Simulation summary

When CaMg3AsSe2Cl in Immm is calculated with PET-OMAD-S (machine-learned potential), the atomic volume is 21.7 Å^3/atom.
We ran PBEsol on In$_{2}$BaTe$_{3}$Se in C2 and found that its speed of sound (longitudinal, polycrystalline) is 2.782 km/s, its transverse elastic wave velocity in the polycrystal is 1.597 km/s and its Debye temperature derived from elastic moduli is 161.8 K.
We ran r2SCAN+SOC on Ag$_{5}$Hf in P4/mmm (+2% (001) biaxial strain) and found that its electronic DOS in a window of about ±0.2 eV centered on the Fermi energy is 0.572 states/eV per atom and its average in-plane normal stress (+ tensile, − compressive) is 1.113 GPa.
We ran r2SCAN+D3(BJ)-ATM on La$_{2}$MgBaO$_{5}$ in Immm and found that its lowest ω$_{opt}$(Γ) (< 0 if imaginary) is 22.38 cm^-1, its average ε$_{∞}$ is 4.216 and its polarization-averaged long-wavelength refractive index is 2.053.